Calculated properties

crystal  system  theory  remark  alloy formation energy referenced to the corresponding Fe<sub>2</sub>SSe and Fe<sub>2</sub>STe sheets [meV per atom]
ordered FeS<sub>0.5</sub>Te<sub>0.125</sub>Se<sub>0.375</sub>  2D sheet  WC  doubtful: the cell and its end members may not have kept one structure  -0.464